BaZn2Hf2O7 (I4/mmm); DFT-HSE06; computed band gap: 4.6 eV
Y2Ru2Si2B (C2/m); DFT-r2SCAN; unscreened plasma energy of free electrons: 3.08 eV; least unscreened plasma energy over polarisations: 2.07 eV; lowest plasmon: 17.31 eV; sunlight absorbed by an opaque piece: 53 %; daylight through a 10 nm film: 29 %; width of hyperbolic range: 0.00 eV
HfZr6In5 (P2/m); DFT-r2SCAN; interband ε2 (3 eV): 15; interband ε2 (5 eV): 9.7
TaRu2Rh (P4/mmm); DFT-r2SCAN; mean interband ε2 from 800 to 2500 nm: 41
Sc4Ni3Si (Pmm2); DFT-r2SCAN; colour CIELAB (L*): 78; colour CIELAB (a*): 0.00; colour CIELAB (b*): 7; colour CIELAB (C*): 7
Ni6IrCu2 (C2/m); DFT-r2SCAN; electrons per atom (filled shells, Ni 3d): 8.8; band centre from the Fermi level (filled shells, Ni 3d): -1.99 eV; electrons per atom (filled shells, Ir 5d): 8.0; band centre from the Fermi level (filled shells, Ir 5d): -3.96 eV; electrons per atom (filled shells, Cu 3d): 9.8; band centre from the Fermi level (filled shells, Cu 3d): -2.92 eV
MnPd3 (I4/mmm); DFT-r2SCAN; log moment slope with log volume: 0.28; hydrostatic bulk modulus: 159 GPa
Ti5VGa3 (P63/mcm); DFT-r2SCAN; net moment: 0.2 μB per atom
Sc3Pd4Zn (R-3m); DFT-r2SCAN; reflectance (450 nm): 26 %; reflectance (550 nm): 41 %; reflectance (633 nm): 53 %; reflectance (650 nm): 58 %
CaGa2Sb2 (P63/mmc); r2SCAN+rVV10; elastic constant (C11): 98.7 GPa; elastic constant (C12): 31.4 GPa; elastic constant (C13): 28.0 GPa; elastic constant (C33): 84.2 GPa; elastic constant (C44): 31.8 GPa
Hf6Ni2N (C2/m); DFT-r2SCAN; computed band gap: 0.0 eV
YSc12Al3 (P4/mmm); DFT-r2SCAN; net moment: 0.2 μB per atom
Ti6NiC4 (Cmcm); DFT-r2SCAN; mean Bader basin volume (Ti): 9.1 Å³; mean Bader basin volume (Ni): 20.2 Å³; mean Bader basin volume (C): 13.0 Å³
Cs4RbCa3Br12 (Im-3m); r2SCAN+rVV10; interband ε2 (0.5 eV): 0.35; interband ε2 (0.75 eV): 0.11; interband ε2 (1 eV): 0.23; interband ε2 (1.25 eV): 0.03; interband ε2 (1.5 eV): 0.02; interband ε2 (2 eV): 0.00
NdBC (P212121); DFT-r2SCAN; states at the Fermi level per eV per atom of its element (Nd 5d): 0.43; states at the Fermi level per eV per atom of its element (B 2p): 0.097; states at the Fermi level per eV per atom of its element (C 2p): 0.099
K4PaTa3O12 (Im-3m); r2SCAN+SOC; valence split off energy: 0.019 eV; valence spin splitting: 0.00 meV; valence spin splitting coefficient α: 0.00 eV Å; conduction spin splitting: 0.00 meV; conduction spin splitting coefficient α: 0.00 eV Å
christelite (Cu2Zn3(SO4)2(OH)6·4H2O); r2SCAN+U; energy of formation: -1.3 eV per atom
Ti4AgC3 (P63/mmc); DFT-r2SCAN; interband ε2 (3 eV): 13; interband ε2 (5 eV): 8.7
La5Pd5Pt2 (C2/m); DFT-r2SCAN; states at the Fermi level: 0.63 per eV per atom
K2LiSbO4 (I-4); DFT-r2SCAN; electrons per atom (filled shells, O 2p): 5.2; band centre from the valence band top (filled shells, O 2p): -0.99 eV
KPrP4O12 (P21); DFT-r2SCAN; energy of formation: -2.7 eV per atom
Sr3Y3MgSe8 (R-3m); r2SCAN+rVV10; width of hyperbolic range: 0.00 eV; mean interband ε2 from 800 to 2500 nm: 0.26
CaNi2Al10 (Cmcm); DFT-r2SCAN; colour CIELAB (L*): 86; colour CIELAB (a*): 0.00; colour CIELAB (b*): 1; colour CIELAB (C*): 1
InB3O6 (C2); DFT-r2SCAN; electrons per atom (filled shells, O 2p): 4.9; band centre from the valence band top (filled shells, O 2p): -2.81 eV